First-principles data

Crystal, Symmetry, Case, Functional, Remark, Result
InAl5As6, P-4m2, "C substituting for As (site 2 of 3), 1 in 12", TASK, -, calculated gap between filled and empty levels 0.000 eV
SrAl2Te4, Cccm, "neutral Te vacancy (site 2 of 2), 28-atom cell, from the pure elements", r²SCAN+D3(BJ), -, formation energy 3.0 eV
ordered Mg0.25Zn0.75Pd, #123, "lead incorporated on the magnesium sublattice (Pb_Mg), 25% Pb substitution", HSE06 hybrid DFT, -, density of states within about 0.4 eV of the Fermi level 0.214 states/eV per atom
MgSO4, I-4, "(100) surface, 10.4 Å film", HSEsol, -, calculated band gap 6.7 eV
monoclinic Ba2BiTaO6, -, "germanium incorporated on the tantalum sublattice (Ge_Ta), 1/4 substitution", vdW-DF-C09, doubtful: it includes the strain energy of another functional's geometry, substitution energy 6.6 eV
TiPtNiZn(100) slab, #119, 5.7 Å thin film, rMS-RPBEl, -, work function 4.2 eV
La4Y4BiSb3, #107, -, optB88-vdW, -, density of states within about 0.4 eV of the Fermi level 1.055 states/eV per atom
HgZn3STe3, #38, -, SevenNet-0 (machine-learned potential), -, volume 29 Å³ per atom
MgNi5, Cmmm, "(100) surface, 10.7 Å film", HSE06 hybrid DFT, "doubtful: the run may have ended in a false, metastable or unconverged electronic or spin state", net magnetic moment 0.6 μB per atom
Hf3Zr5Au8In4, #38, -, MACE-MPA-0 (machine-learned potential), -, formation energy -0.5 eV per atom
CuSbSTe, #12, -, rev-vdW-DF2, -, calculated band gap 0.3 eV
CaAg2In, -, "(10-10)-oriented film, around 8 Å in thickness, indices relative to the ordered structure's axes, outermost Ag exchanged for Cd", HISS, -, calculated band gap 0.0 eV
ScPb2BiO6(010) slab, #14, 11.7 Å thin film, MACE-MPA-0 (machine-learned potential), -, surface energy 0.7 J/m²
RhAsP, P21/c, "(110) surface, 8.0 Å film", HSEsol, -, work function 4.8 eV
Ba3CaMg(010) slab, #63, 12.1 Å thin film, r²SCAN+SOC, -, surface energy 0.3 J/m²
VWGe4(110) slab, #123, 4.6 Å thin film, DFT (PBEsol), doubtful, density of states within about 0.2 eV of the Fermi level 0.967 states/eV per atom
Ti3Pt3Ge2Si, #189, -, r²SCAN-L, "doubtful: the average over energy may be far from the value at the Fermi level itself, and can even change the other way", density of states within about 0.4 eV of the Fermi level 0.662 states/eV per atom
Sc2SbBi, #194, -, r2SCAN meta-GGA, -, lattice constant a 4.210 Å; lattice constant c 13.82 Å
La2Ni3Si2(110) slab, #12, 10.4 Å thin film, HISS+SOC, doubtful: it includes the strain energy of another functional's geometry, surface energy 1.3 J/m²
IrZn2Ge, #194, -, WC, -, density of states within about 0.2 eV of the Fermi level 0.200 states/eV per atom
Ba4N2HBr, #166, -, PET-OMAD-S (machine-learned potential), -, formation energy -0.9 eV per atom
Sr2CuSi, #160, "calcium incorporated on the strontium sublattice (Ca_Sr) (site 2 of 2), 1/26 substitution", mTASK, -, density of states within about 0.4 eV of the Fermi level 0.425 states/eV per atom
Y5Ir2, -, "(001)-oriented film, approx. thickness 7 Å, Ru instead of the outermost Ir", HSE12+SOC, -, density of states within about 0.2 eV of the Fermi level 0.490 states/eV per atom
Ir2Rh(001) slab, #141, 17.2 Å thin film, TASK, -, density of states within about 0.2 eV of the Fermi level 1.020 states/eV per atom